{"formula": "a free-standing (211) film of 5 cation layers cut from antipolar orthorhombic (Pbca) Hf0.5Zr0.5O2", "case": "indexed on a 10.0 × 5.2 × 5.1 Å cell, Hf and Zr in alternate planes, with 4 × (O replaced by NH) on each face per 90 Å² cell", "xc": "r2SCAN on r2SCAN+rVV10 geometries", "remark": "not checked against measurements; sensitive to the arrangement of H", "abs(E_vac(top face) − E_vac(bottom face)) [eV]": 0.04}